ordered Ba₀.₅Sr₀.₅O [Cmmm, #65]; WC (remark: doubtful: it includes the strain energy of another functional's geometry); energy of mixing from BaO and SrO in the P42/mnm structure: 6.441 meV/atom